| Compound | Functional | Remark | Energy at the step's foot relative to the terrace [eV] |
|---|---|---|---|
| isolated Cu adatom at an Ti-alloyed B-type step edge on Cu(111) (Ti in alternate edge sites) | PBEsol | the added element's arrangement is assumed | -0.764 |
| isolated Ir adatom at an Zn-alloyed B-type step edge on Ir(111) (Zn in alternate edge sites) | RPBE | the adatom is metastable, as it's lower once it enters or rearranges the surface; the added element's arrangement is assumed | -0.769 |
| isolated rhodium adatom at a B step on Rh(111) | RPBE | - | -0.818 |